| Crystal | Case | Functional | Remark | Result |
|---|---|---|---|---|
| gas-phase dissociative electron attachment e⁻ + MoO2EtCl → MoO2Cl⁻ + C2H5 | - | PBE0-D3(BJ)//ωB97X-D3(BJ) | not checked against measurements; a ground state's spin is unsure | minimum energy thermochemically required for the reaction at 0 K 0.34 eV |
| 4-layer MoSe2 system with the bottom-to-top layer order AbA, CaC, AbA, BcB | bottom-up stacking notation, uppercase anions | rev-vdW-DF2 | not checked against measurements | VBM relative to the vacuum level above -5.301 eV; CBM vs. vacuum (top surface) -4.362 eV |